DFT results

1. (101) surface of α-cristobalite SiO2 at a coverage of 4.9 OCH3 nm⁻², butanethiol adsorbed, 1.63 nm² surface unit cell: transition-state theory on HSE06-D3(BJ)//r2SCAN+rVV10 (remark: not checked against measurements) lg(k_des/s⁻¹), molecular desorption, T = 150 °C 12.3